| compound | case | functional | remark | result |
|---|---|---|---|---|
| TiCp2Cl2 adsorbed on α-cristobalite SiO2(101) with 4.9 single silanols per nm² | not dissociated, surface concentration 0.61E14 cm-2 | HSE06-D3//r2SCAN+rVV10 | the same calculation in r2SCAN+rVV10 missed its lab check | E_ads (negative for stable adsorption) -1.04 eV |
| N2H4/(2×1)-O/Mo(110) with half a monolayer of threefold-site O | not dissociated, surface concentration 0.89E14 cm-2 | vdW-DF2 | not checked against measurements | E_ads (negative for stable adsorption) -1.18 eV |
| SiCl3F(ads) on Si-terminated MoSi2(112), tetragonal phase | - | r2SCAN+rVV10//rev-vdW-DF2 | the same calculation in rev-vdW-DF2 missed its lab check | adsorption energy (negative values indicate binding) -0.40 eV; formation energy referenced to gas-phase HF, SiH4, HCl and H2 -4.27 eV |
| TMCS on bare W(110) | not dissociated, surface concentration 0.88E14 cm-2 | RPA@PBEsol//r2SCAN+rVV10 | not checked against measurements; at best metastable, as a reacted form is lower in r2SCAN+rVV10 | E_ads (negative for stable adsorption) -0.52 eV |